Calculated properties

Compound  Space group  Functional  Remark  Result
K2GeAs2  Ibam  r²SCAN+SOC  The undoped crystal's own electrons and holes change the coefficient by 10 μV/K or more up to 10¹⁸ per cm³ at 900 K, and the second set's often at heavier doping and lower temperature too. Those values hang on the gap, and on giving electrons and holes the same relaxation time. r2SCAN usually makes a gap too narrow. HSE06 gives these bands a gap of 1.58 eV  intrinsic carrier concentration at 600 K 4.4e+15 cm^-3; intrinsic carrier concentration at 900 K 3.5e+17 cm^-3
NiRhAs  P4/nmm  HSE06+SOC  -  intrinsic carrier concentration at room temperature 1.5e+21 cm^-3; intrinsic carrier concentration at 600 K 1.5e+21 cm^-3; intrinsic carrier concentration at 900 K 1.5e+21 cm^-3
MoSeS  P-6m2  r²SCAN+SOC  The undoped crystal's own electrons and holes change the coefficient by 10 μV/K or more up to 10¹⁸ per cm³ at 600 K and up to 10¹⁹ at 900 K, and the second set's often at heavier doping and lower temperature too. Those values hang on the gap, and on giving electrons and holes the same relaxation time. r2SCAN usually makes a gap too narrow. HSE06 gives these bands a gap of 0.97 eV  intrinsic carrier concentration at 600 K 2e+17 cm^-3; intrinsic carrier concentration at 900 K 3.1e+18 cm^-3
AgIn₅Se₄S₄  P-42m  r²SCAN+SOC  The undoped crystal's own electrons and holes change the coefficient by 10 μV/K or more up to 10¹⁸ per cm³ at 600 K and up to 10¹⁹ at 900 K, and the second set's often at heavier doping and lower temperature too. Those values, of which some even have their sign reversed, hang on the gap, and on giving electrons and holes the same relaxation time. r2SCAN usually makes a gap too narrow. HSE06 gives these bands a gap of 1.21 eV  intrinsic carrier concentration at 600 K 7.9e+16 cm^-3; intrinsic carrier concentration at 900 K 1.2e+18 cm^-3
CuNbN2  R-3m  r²SCAN+SOC  The undoped crystal's own electrons and holes change the coefficient by 10 μV/K or more up to 10¹⁸ per cm³ at 600 K and up to 10¹⁹ at 900 K, and the second set's often at heavier doping and lower temperature too. Those values hang on the gap, and on giving electrons and holes the same relaxation time. r2SCAN usually makes a gap too narrow. HSE06 gives these bands a gap of 1.12 eV  intrinsic carrier concentration at room temperature 3e+15 cm^-3; intrinsic carrier concentration at 600 K 6.3e+17 cm^-3; intrinsic carrier concentration at 900 K 6.5e+18 cm^-3
SrBiO3  C2/c  r²SCAN+SOC  The undoped crystal's own electrons and holes change the coefficient by 10 μV/K or more up to 10¹⁸ per cm³ at 600 K and up to 10¹⁹ at 900 K, and the second set's often at heavier doping and lower temperature too. Those values, of which some even have their sign reversed, hang on the gap, and on giving electrons and holes the same relaxation time. r2SCAN usually makes a gap too narrow. HSE06 gives these bands a gap of 1.29 eV  intrinsic carrier concentration at 600 K 4.7e+16 cm^-3; intrinsic carrier concentration at 900 K 1.3e+18 cm^-3
AgSnSeF  P4/nmm  HSE06+SOC  -  intrinsic carrier concentration at 900 K 1.8e+16 cm^-3
IrPTe  Pbca  HSE06+SOC  -  intrinsic carrier concentration at 900 K 1.2e+16 cm^-3
Ga₂AlSb₃  I-4m2  r²SCAN+SOC  The undoped crystal's own electrons and holes change the coefficient by 10 μV/K or more up to 10¹⁹ per cm³ at 900 K, and the second set's often at heavier doping and lower temperature too. Those values hang on the gap, and on giving electrons and holes the same relaxation time. r2SCAN usually makes a gap too narrow. HSE06 gives these bands a gap of 0.96 eV  intrinsic carrier concentration at 600 K 3.2e+16 cm^-3; intrinsic carrier concentration at 900 K 6.6e+17 cm^-3
SrCdGe  Pnma  r²SCAN+SOC  The undoped crystal's own electrons and holes change the coefficient by 10 μV/K or more up to 10²⁰ per cm³ at 300 K, up to 10²⁰ at 600 K and up to 10²¹ at 900 K, and the second set's often at heavier doping and lower temperature too. Those values, of which some even have their sign reversed, hang on the overlap, and on giving electrons and holes the same relaxation time. r2SCAN can close a real gap. HSE06 gives these bands no gap  intrinsic carrier concentration at room temperature 1.2e+20 cm^-3; intrinsic carrier concentration at 600 K 1.7e+20 cm^-3; intrinsic carrier concentration at 900 K 2.4e+20 cm^-3
CsLaCdTe3  Cmcm  r²SCAN+SOC  -  intrinsic carrier concentration at 900 K 8.3e+14 cm^-3
CsHgBr₃  P3₁21  r²SCAN+SOC  -  intrinsic carrier concentration at 900 K 1.1e+16 cm^-3
BeZnSi₂P₄  I-4  r²SCAN+SOC  -  intrinsic carrier concentration at 900 K 9.8e+15 cm^-3
K2Sn2O3  I213  r²SCAN+SOC  -  intrinsic carrier concentration at 900 K 7.7e+15 cm^-3
Ag₂SnSe₃  Imm2  r²SCAN+SOC  The undoped crystal's own electrons and holes change the coefficient by 10 μV/K or more up to 10²⁰ per cm³ at 300 K, up to 10²⁰ at 600 K and up to 10²⁰ at 900 K, and the second set's often at heavier doping and lower temperature too. Those values, of which some even have their sign reversed, hang on the overlap, and on giving electrons and holes the same relaxation time. r2SCAN can close a real gap  intrinsic carrier concentration at room temperature 1.5e+19 cm^-3; intrinsic carrier concentration at 600 K 3.9e+19 cm^-3; intrinsic carrier concentration at 900 K 8.2e+19 cm^-3
AuAsS  Pca21  HSE06+SOC  -  intrinsic carrier concentration at 600 K 2.2e+16 cm^-3; intrinsic carrier concentration at 900 K 6.9e+17 cm^-3